- gaseous RuBr4⁺, doublet, cation of: ruthenium tetrabromide: ωB97X-D3(BJ) distance between the central Ru atom and a coordinating Br atom 2.250 Å, smallest Br–Ru–Br bond angle 108 °, max. bond angle Br-Ru-Br 110 °
- gaseous RuBr2(CO)2, name: dibromodicarbonylruthenium: ωB97X-D3(BJ) distance between the central Ru atom and a coordinating Br atom 2.404 Å, distance between the central Ru atom and a coordinating C atom 1.813 Å, θ(Br–Ru–Br) 155 °, θ(Br–Ru–C) 99 °, θ(C–Ru–C) 88 °